Computed values

When an In atom (bonded to 6 O; 2.75 Å from the defect) at interstitial H (charge +1; as a hydroxyl; nearest metals In at 2.6 Å, In at 2.6 Å, In at 2.7 Å, In at 2.7 Å and In at 2.8 Å) in amorphous 5:1:3 indium-gallium-zinc oxide is calculated with r2SCAN meta-GGA (remark: not checked against measurements; a learned potential made the glass; without the cell's charged background, about 0.2 eV higher per unit of positive charge; with the core hole its sign may differ), the initial-state In 1s core-level binding energy shift relative to the In average in the defect-free film is -0.18 eV and the In 1s binding energy shift without final-state effects, relative to the same atom in the absence of the defect is 0.03 eV.
When the reaction As-As + HCl → As-Cl + H-As of one molecule with one As-As bond in As2Se3 (amorphous) (at one 2.55 Å bond picked for a low transition state, with the attacked As bonded to 2 Se and 1 As, and the leaving As to 1 Se and 2 As at angles of 85° and 101° to the bond, at the transition state) is calculated with r2SCAN+rVV10 (remark: a learned potential made the glass; the highest of 2 saddles; a higher saddle may lie on the way), the imaginary vibrational frequency with the remaining glass atoms frozen is 86 cm⁻¹, the attacked arsenic to leaving arsenic distance is 2.90 Å, the As–Cl distance (attacked atom to the molecule's Cl) is 2.39 Å, the internuclear distance r from the transferred H to the Cl of the attacking molecule is 3.62 Å and the distance between the leaving As and the transferred H is 1.53 Å.
When an ordered monolayer of the carboxylic acid C7HF5O2 (R-COOH → RCOO* + H*, R = pentafluorophenyl, H* on a surface anion) on pristine m-ZrO2(-111) (surface density 2.25 molecules per nm², 1 in each cell) is calculated with BEEF-vdW on rev-vdW-DF2 geometries (remark: this kind of calculation missed its lab check; such changes were mostly too negative), the WF shift vs. uncoated substrate (flat-band vacuum-level step) is -0.29 eV.
We ran HSE06 hybrid DFT on Ca on Hf's site next to interstitial Cu in monoclinic HfO2 in P21/c (in its lowest form at each charge) (remark: not checked against measurements) and found that its ΔE_form at ε_vol = -1.5% (hydrostatic), q = -1, EF at VBM is 268 meV, its ΔE_form at ε_vol = +1.5% (hydrostatic), q = -1, EF at VBM is -255 meV, its formation energy at -2% (001) biaxial strain relative to the unstrained crystal, charge state -1, Fermi level at the valence band maximum is 547 meV, its formation energy at +2% (001) biaxial strain relative to the unstrained crystal, charge state -1, Fermi level at the valence band maximum is -526 meV, its formation energy change ΔE_form at the VBM for defect charge -1 (uniaxial stress ∥ [100], -1% strain) is 118 meV and its formation energy change ΔE_form at the VBM for defect charge -1 (uniaxial stress ∥ [100], +1% strain) is -120 meV.
We ran PBEsol on r2SCAN geometries on the recoil ejection of W from the surface of initially clean W(110) with 3.5 H atoms added per nm² (θ = 0° kick along the outward normal to W, anchored by 10 W-W and 1 W-H bonds, 1.06 Å below the highest atom, 0.85 nm² cell, 0 K) (remark: the same calculation in r2SCAN missed its lab check on differences between elements' cohesive energies; the free atom's calculated spin isn't the real one's) and found that its neutral W removal energy at frozen geometry is 11.37 eV.
We ran HSE06 ΔSCF on r2SCAN+rVV10 geometries on a B atom (in BCl2; bonded to 2 Cl, and to N of the surface) of reacted BCl3 (split into BCl2 (on N) and Cl (on Si)) on β-Si3N4 (10-10) surface without adsorbates (adsorption density 0.76 nm⁻²) (remark: not checked against measurements; other products may be lower; less sure, as electrons probably drifted into a level that the hole pulls down) and found that its B 1s binding energy shift relative to B bonded to 3 Cl in gas-phase BCl3 is -2.16 eV.
We ran optB88-vdW//rev-vdW-DF2 on the elementary step H2O* ⟶ OH* + H* on an Ir(211) surface precovered with hexafluoroacetylacetonate at 1.6 nm⁻² (1.82 nm² cell, hfac: hexafluoroacetylacetonate) (remark: the same calculation in rev-vdW-DF2 missed its lab check on clean surfaces' barriers; any barrier to entering the layer is left out) and found that its energy of the activated complex relative to the reactant in the gas phase is -0.13 eV.
When the Ru_Mo-N_i pair in Mo (molybdenum) in Im-3m (pair at 1.93 Å in a cell of 108 lattice sites, no bridging host atoms, 5 Mo in the first shell of N) is calculated with r2SCAN meta-GGA, the excess relaxation volume of the pair over the two separated defects combined is -0.5 Å3, the maximum host-atom displacement is 0.36 Å, the q_Bader(Ru) is -0.55 e, the minimum Ru-Mo distance is 2.58 Å, the off-center displacement of Ru is 0.40 Å and the q_Bader(N) is -1.43 e.
When the gas-phase dissociative ionization e⁻ + ZrCp(NMe2)3 → ZrCp(NMe2)2 + NMe2⁺ (rearranged) + 2 e⁻ is calculated with r2SCAN-D4//ωB97X-D3(BJ) (remark: not checked against measurements), the minimum energy thermochemically required for the reaction at 0 K is 9.32 eV.
When the vapor-phase oxidative addition (OA) step Ir(CH2CHCH2)(CO)2 + SiH4 → IrH(CH2CHCH2)(SiH3)(CO)2 is calculated with ωB97X-D3(BJ), the entropy change from separated reactants to the transition state on the singlet potential energy surface at 298 K and 1 bar is -127.9 J/(mol K) and the ΔZPVE from the separated reactants to the singlet TS is 3.3 kJ mol⁻¹.
When Ge-site Ir (Ir_Ge) in rutile germanium(IV) oxide (spin state with total moment 2 μB for defect charge +1 and 1 μB for defect charge 0) is calculated with HISS (remark: such values missed their lab check), the vertical emission energy for radiative capture of an electron by the defect in charge state +1 is 2.43 eV, the vertical optical ionization energy, electron to the conduction band, initial charge state 0 is 4.02 eV, the vertical transition energy for radiative hole capture, initial charge state 0 is 1.01 eV and the optical ionization energy (vertical) for hole detrapping from charge +1 is 2.61 eV.
We ran r2SCAN meta-GGA on an O atom (bonded to 3 In and 1 Ga; 3.26 Å from the defect) at an O vacancy (charge +2; the missing O was bonded to 2 In and 1 Ga; nearest metals Ga at 2.0 Å, In at 2.0 Å, In at 2.5 Å, In at 3.4 Å and In at 3.4 Å) in amorphous In-Ga-O with In:Ga = 2:1 (remark: such values missed their lab check; a learned potential made the glass) and found that its ¹⁷O quadrupolar coupling constant C_Q is 4.40 MHz and its asymmetry parameter η of the electric field gradient tensor is 0.61.